Computed values

Task: estimate the DFT-PBEsol result for Sr3Tl (P4/mmm).
Answer: average volume per atom 42.4 Å³ per atom

Task: estimate the DFT-HSE06 result for Ag3Zn6Ga2BO12 (I222).
Answer: calculated bandgap 1.68 eV

Q: What does DFT-r2SCAN give for Ta3V2CN4 (P3m1)?
A: The average volume per atom is 10.1 Å³ per atom.

Task: estimate the DFT-HSE06 result for CaPt6B2 (P6/mmm).
Answer: average volume per atom 16.2 Å³ per atom

Task: estimate the PET-OMat-S (machine-learned potential) result for Sc2NiAl4Ge2 (I4/mmm).
Answer: formation enthalpy -0.57 eV atom⁻¹

Q: What does DFT-r2SCAN give for Ru2PtPdNi4 (Pmm2) (-2% biaxial strain in the (010) plane)?
A: The lattice constant a is 3.608 Å, the cell length b is 3.835 Å, the cell parameter along the c axis is 7.111 Å, the mass per unit volume is 12.46 g/cm³, the mean nearest-neighbour (NN) spacing is 2.485 Å and the minimum first-shell coordination distance d_min of Ni is 2.425 Å.

Task: estimate the rigid-ion Morse (force field) result for BaAl2ZrO6 (R32).
Answer: average volume per atom 10.9 Å³ per atom

Q: What does SevenNet-l3i5 (machine-learned potential) give for NiTa3Nb2Ru6 (P4mm)?
A: The average volume per atom is 15.6 Å³ per atom.